Q: What does r2SCAN give for orthorhombic YRuAl (Pnma)?
A: The Y 4d partial density of states at the Fermi level per eV per Y atom is 0.51, the Ru 4d partial density of states at the Fermi level per eV per Ru atom is 0.67 and the Al 3p partial density of states at the Fermi level per eV per Al atom is 0.50.

Q: What does r2SCAN give for tetragonal Nb2MnRu (P4/mmm)?
A: The Nb 4d partial density of states at the Fermi level per eV per Nb atom is 0.61, the Mn 3d partial density of states at the Fermi level per eV per Mn atom is 0.32 and the Ru 4d partial density of states at the Fermi level per eV per Ru atom is 0.47.

Task: estimate the r2SCAN result for Ti4Te5S (C2/m).
Answer: Ti 3d partial density of states at the Fermi level per eV per Ti atom 0.69, Te 5s partial density of states at the Fermi level per eV per Te atom 0.006, Te 5p partial density of states at the Fermi level per eV per Te atom 0.19 and S 3p partial density of states at the Fermi level per eV per S atom 0.017

Task: estimate the r2SCAN+rVV10 result for Eu5Cd2Sb5F (Cmcm).
Answer: Eu 5d partial density of states at the Fermi level per eV per Eu atom 0.089, Eu 4f partial density of states at the Fermi level per eV per Eu atom 0.62, Cd 4d partial density of states at the Fermi level per eV per Cd atom 0.004, Sb 5s partial density of states at the Fermi level per eV per Sb atom 0.009, Sb 5p partial density of states at the Fermi level per eV per Sb atom 0.13 and F 2p partial density of states at the Fermi level per eV per F atom 0.014

Task: estimate the r2SCAN result for hexagonal Ca3Ag5 (P-62m).
Answer: Ca 3d partial density of states at the Fermi level per eV per Ca atom 0.34 and Ag 4d partial density of states at the Fermi level per eV per Ag atom 0.025

Task: estimate the r2SCAN+rVV10 result for hexagonal CrW3S8 (P-6m2).
Answer: Cr 3d partial density of states at the Fermi level per eV per Cr atom 0.52, W 5d partial density of states at the Fermi level per eV per W atom 0.033 and S 3p partial density of states at the Fermi level per eV per S atom 0.043

Q: What does r2SCAN give for orthorhombic La2Ru2In (Immm)?
A: The La 5d partial density of states at the Fermi level per eV per La atom is 0.60, the La 4f partial density of states at the Fermi level per eV per La atom is 0.074, the Ru 4d partial density of states at the Fermi level per eV per Ru atom is 1.02, the In 5s partial density of states at the Fermi level per eV per In atom is 0.033 and the In 5p partial density of states at the Fermi level per eV per In atom is 0.51.

Task: estimate the r2SCAN result for cubic CaLaCuSn (F-43m).
Answer: Ca 3d partial density of states at the Fermi level per eV per Ca atom 0.20, La 5d partial density of states at the Fermi level per eV per La atom 0.54, La 4f partial density of states at the Fermi level per eV per La atom 0.088, Cu 3d partial density of states at the Fermi level per eV per Cu atom 0.030, Sn 5s partial density of states at the Fermi level per eV per Sn atom 0.017 and Sn 5p partial density of states at the Fermi level per eV per Sn atom 0.13